First-principles data

At the HSE06+D3(BJ) level, the neutral S vacancy (site 4 of 4) in MoNb2TaS8 [P-6m2, no. 187] (supercell of 48 atoms) shows a N(E) within ~0.4 eV of EF of 0.217 states/eV per atom, a spin polarization ratio near the Fermi energy of -50.17 %, a total magnetic moment per cell of 7.405 Bohr magnetons and a largest atomic spin magnetic moment of 0.575 Bohr magnetons.

According to r2SCAN+D3(BJ), Se on the Te site in PtTe [R-3m, no. 166] (site fraction 1/26) has a N(E) within ~0.4 eV of EF of 0.420 states/eV per atom.

According to r2SCAN+rVV10, W substituting for Sc (next to 2 As and 3 S) in Sc8As4S3 [C2/m] (1 in 16) has a N(E) within ~0.4 eV of EF of 0.412 states/eV per atom.

At the DFT (PBEsol) level, GdVO3 [Pnma] (remark: not the ground state) shows a N(E) within ~0.4 eV of EF of 0.891 states/eV per atom, a spin polarization ratio near the Fermi energy of 6.92 % and a largest atomic spin magnetic moment of 6.864 Bohr magnetons.

According to AM05, In2CuAu9 [P4/mmm, no. 123] has a N(E) within ~0.4 eV of EF of 0.318 states/eV per atom.

According to optB88-vdW, Sr2Pt4Zn3In [P-4m2] has a N(E) within ~0.4 eV of EF of 0.351 states/eV per atom.

According to DFT (r2SCAN), MoTa3 [Fm-3m, no. 225] has a N(E) within ~0.4 eV of EF of 1.078 states/eV per atom.

According to rev-vdW-DF2, BiAu3Pd12 [P4/mmm, no. 123] has a N(E) within ~0.4 eV of EF of 1.132 states/eV per atom.

According to DFT (LDA), Ga on the Sn site (next to 4 Si) in ordered Si0.5Sn0.5 [Cm, no. 8] (12.5% Ga doping) has a N(E) within ~0.4 eV of EF of 0.162 states/eV per atom.

At the optPBE-vdW level, Cu4La2As2P [C2221, no. 20] shows a N(E) within ~0.4 eV of EF of 0.453 states/eV per atom.

According to hybrid DFT (HSE06), a neutral Ag interstitial in Sr2AgCu3P4 [P-4m2] (30-atom cell) has a N(E) within ~0.4 eV of EF of 0.254 states/eV per atom.

At the hybrid DFT (HSE06) level, Zn2Ag2Ca [I4/mmm, no. 139] shows a N(E) within ~0.4 eV of EF of 0.365 states/eV per atom.

According to DFT (LDA), Ba3Zr2TaO9 [P-3m1] has a N(E) within ~0.4 eV of EF of 0.183 states/eV per atom.

At the DFT (LDA) level, CsCl-type RuV shows a N(E) within ~0.4 eV of EF of 1.573 states/eV per atom.

At the hybrid DFT (HSE06) level, a neutral Mg-on-Ga antisite (site 2 of 2) in Mg2Ga [P31m] (54-atom cell) (remark: doubtful: the cells may differ in a second way, such as a distortion that only some of them made, so their differences needn't come from the stated change) shows a N(E) within ~0.4 eV of EF of 0.280 states/eV per atom.

At the SG4 level, Ta2ZrN [P4/nmm, no. 129] shows a N(E) within ~0.4 eV of EF of 0.639 states/eV per atom.